Calculated properties

At the MACE-MPA-0 (machine-learned potential) level, Ni2AuIn2 (space group P3m1) (remark: without LO-TO splitting) shows a highest-frequency Γ mode without LO–TO splitting of 204 1/cm. At the SevenNet-l3i5 (machine-learned potential) level, CaCdS2O8 (space group Amm2) (remark: without LO-TO splitting) shows a highest-frequency Γ mode without LO–TO splitting of 1075 1/cm. At the MACE-MPA-0 (machine-learned potential) level, FePtNi2 (space group Imma) (remark: without LO-TO splitting) shows a highest-frequency Γ mode without LO–TO splitting of 269 1/cm. At the MACE-MPA-0 (machine-learned potential) level, YScN2 (space group C2/m) (remark: without LO-TO splitting) shows a highest-frequency Γ mode without LO–TO splitting of 611 1/cm. According to EAM (force field), TiCuAl3 (space group P3m1) (remark: without LO-TO splitting) has a highest-frequency Γ mode without LO–TO splitting of 282 1/cm. According to PET-OMat-S (machine-learned potential), SrAg2AlSb (space group I4mm) (remark: without LO-TO splitting) has a highest-frequency Γ mode without LO–TO splitting of 270 1/cm. According to PET-MAD-S 1.6 (machine-learned potential), BiSbTe (space group P3m1) (remark: without LO-TO splitting) has a highest-frequency Γ mode without LO–TO splitting of 155 1/cm. At the PET-MAD-S 1.6 (machine-learned potential) level, Pt2Bi3Sb (space group R-3) (remark: without LO-TO splitting) shows a highest-frequency Γ mode without LO–TO splitting of 170 1/cm.